Task: estimate the r²SCAN result for WMnAl (I4mm).
Answer: computed band gap with SOC 0.00 eV

Task: estimate the r²SCAN result for In5Bi (R32).
Answer: E_hull 82 meV per atom

Q: What does r²SCAN give for Ir-193 Mossbauer data on La3IrAl3Sn2 (P-62m)?
A: The ΔE_Q(Ir) is 0.33 mm/s, the iridium electric field gradient (V_zz) is 2.14 ×10²¹ V/m² and the asymmetry parameter of the electric field gradient at Ir is 0.00.

Q: What does r2SCAN + SOC give for Ba6Co2ON6 (R-3)?
A: The magnetocrystalline anisotropy K is 0.13 MJ/m³, the E_MAE is 0.12 meV per magnetic atom, the anisotropy field is 1.4 T, the dimensionless magnetic hardness (κ) is 1.79 and the upper bound on (BH)_max is 10 kJ/m³.

Task: estimate the r²SCAN result for Au-197 Mossbauer data on RhAu2Zn (P4/mmm).
Answer: ΔE_Q(Au) 1.38 mm/s, gold electric field gradient (V_zz) 12.2 ×10²¹ V/m² and asymmetry parameter of the electric field gradient at Au 0.63

Q: What does r²SCAN give for Ir-193 Mossbauer data on Ca2IrSn8 (P4/mmm)?
A: The ΔE_Q(Ir) is 0.79 mm/s, the iridium electric field gradient (V_zz) is 5.13 ×10²¹ V/m² and the asymmetry parameter of the electric field gradient at Ir is 0.00.

Task: estimate the r2SCAN+rVV10 with HSE06 band edges result for the point defect Si_Sb in SrSb2F12 (P-1) (under the most favorable growth conditions for the defect) (remark: further charges may be stable).
Answer: formation energy (E_F = E_g/2) 0.44 eV

Task: estimate the r2SCAN + SOC result for V5Fe (Cmmm).
Answer: magnetocrystalline anisotropy K 0.089 MJ/m³ and E_MAE 0.021 meV per magnetic atom